First-principles data

We ran harmonic transition-state theory on rev-vdW-DF2 on the reaction Al(iPr-amd)* → Al* + iPr-amd* on Al-terminated NiAl(100) (iPr-amd: N,N'-diisopropylacetamidinate) (remark: this method missed its lab check on barriers) and found that its log10 of the forward rate constant in s⁻¹ (200 °C) is 6.4, its log10 of the forward rate constant in s⁻¹ (300 °C) is 7.6, its log10 of the forward rate constant in s⁻¹ (400 °C) is 8.5 and its log10 of the backward rate constant in s⁻¹ (300 °C, per site at unit coverages) is 1.1.